Calculated properties

DFT (r2SCAN) predicts that a Zn atom (bonded to 4 O; 3.76 Å from the defect) at interstitial H (charge -1; as H on metal; nearest metals Zn at 1.6 Å, In at 2.1 Å, Ga at 2.3 Å, Ga at 2.9 Å and Ga at 3.0 Å) in non-crystalline InGaZnO$_{4}$ formed by cooling at 270 kelvin per picosecond (remark: not checked against measurements; a learned potential made the glass; usually not the lowest form at this charge; without the cell's charged background, about 0.2 eV higher per unit of positive charge; with the core hole its sign may differ) has an initial-state Zn 1s binding-energy shift (relative to its element's mean in the defect-free film) of -0.57 eV and an initial-state Zn 1s binding-energy shift (relative to the same atom without the defect) of -0.17 eV. DFT (r2SCAN) gives a Zn atom (bonded to 4 O; 3.69 Å from the defect) at an O vacancy holding one H (charge +1; as H on metal; the missing O was bonded to 2 In, 1 Ga and 1 Zn; nearest metals In at 2.1 Å, In at 2.3 Å, Ga at 2.3 Å, Zn at 3.0 Å and Zn at 3.4 Å) in amorphous In-Ga-Zn oxide (In:Ga:Zn = 2:1:3) (remark: not checked against measurements; a learned potential made the glass; without the cell's charged background, about 0.2 eV higher per unit of positive charge; with the core hole its sign may differ) an initial-state Zn 1s binding-energy shift (relative to its element's mean in the defect-free film) of 0.12 eV and an initial-state Zn 1s binding-energy shift (relative to the same atom without the defect) of 0.07 eV. DFT (r2SCAN) predicts that a Zn atom (bonded to 4 O; 3.91 Å from the defect) at an O vacancy (charge +2; the missing O was bonded to 1 In and 3 Zn; nearest metals Zn at 2.0 Å, Zn at 2.3 Å, In at 2.4 Å, Zn at 2.6 Å and Zn at 3.3 Å) in a-InGaZnO (In:Ga:Zn = 1:1:4) (remark: not checked against measurements; a learned potential made the glass; without the cell's charged background, about 0.2 eV higher per unit of positive charge; with the core hole its sign may differ) has an initial-state Zn 1s binding-energy shift (relative to its element's mean in the defect-free film) of 0.28 eV and an initial-state Zn 1s binding-energy shift (relative to the same atom without the defect) of 0.13 eV. DFT (r2SCAN) gives a Zn atom (bonded to 3 O; to 4 O without the defect; 1.75 Å from the defect) at an O vacancy (charge 0; the missing O was bonded to 2 In and 1 Zn; nearest metals In at 1.7 Å, Zn at 1.7 Å, In at 1.8 Å, Zn at 3.4 Å and Zn at 3.5 Å) in amorphous In-Zn oxide (In:Zn = 1:1) (remark: not checked against measurements; a learned potential made the glass; with the core hole its sign may differ) an initial-state Zn 1s binding-energy shift (relative to its element's mean in the defect-free film) of 0.67 eV and an initial-state Zn 1s binding-energy shift (relative to the same atom without the defect) of 1.06 eV. DFT (r2SCAN) gives a Zn atom (bonded to 4 O; 2.45 Å from the defect) at interstitial H (charge +1; as a hydroxyl; nearest metals Zn at 2.4 Å, Zn at 2.5 Å, Zn at 2.5 Å, Zn at 2.6 Å and Ga at 2.8 Å) in a-InGaZnO (In:Ga:Zn = 1:3:6) (remark: not checked against measurements; a learned potential made the glass; without the cell's charged background, about 0.2 eV higher per unit of positive charge; with the core hole its sign may differ) an initial-state Zn 1s binding-energy shift (relative to its element's mean in the defect-free film) of 0.36 eV and an initial-state Zn 1s binding-energy shift (relative to the same atom without the defect) of 0.38 eV. DFT (r2SCAN) gives a Zn atom (bonded to 4 O and 1 H; to 5 O without the defect; 1.92 Å from the defect) at interstitial H (charge -1; as H on metal; nearest metals Zn at 1.6 Å, Zn at 1.9 Å, In at 2.7 Å, Zn at 2.9 Å and Zn at 2.9 Å) in amorphous In-Zn oxide (In:Zn = 1:3) (remark: not checked against measurements; a learned potential made the glass; usually not the lowest form at this charge; includes a lasting rearrangement of the glass; without the cell's charged background, about 0.2 eV higher per unit of positive charge; with the core hole its sign may differ) an initial-state Zn 1s binding-energy shift (relative to its element's mean in the defect-free film) of 0.35 eV and an initial-state Zn 1s binding-energy shift (relative to the same atom without the defect) of 0.15 eV. DFT (r2SCAN) predicts that a Zn atom (neighbours O at 1.96, 2.03 and 2.08 Å; H at 1.68 Å; nearest metal Zn at 2.81 Å; 1.68 Å from the defect) at an O vacancy holding two H (charge +2; as one H on metal and a hydroxyl; the missing O was bonded to 4 Zn; nearest metals Zn at 2.1 Å, Zn at 2.2 Å, Zn at 2.3 Å, Zn at 2.8 Å and Zn at 3.7 Å) in a-Ga-Zn-O (cation ratio Ga:Zn = 1:5) (remark: not checked against measurements; a learned potential made the glass; without the cell's charged background, about 0.2 eV higher per unit of positive charge; with the core hole its sign may differ) has an initial-state Zn 1s binding-energy shift (relative to its element's mean in the defect-free film) of 0.95 eV and an initial-state Zn 1s binding-energy shift (relative to the same atom without the defect) of -0.16 eV. DFT (r2SCAN) gives a Zn atom (neighbours O at 1.90, 1.94, 1.95 and 2.10 Å; nearest metal Zn at 2.92 Å) in a-InGaZnO (In:Ga:Zn = 1:1:2) (pristine, quenched model 1) (remark: not checked against measurements; a learned potential made the glass) an initial-state Zn 1s binding-energy shift (relative to its element's mean in the defect-free film) of 0.10 eV.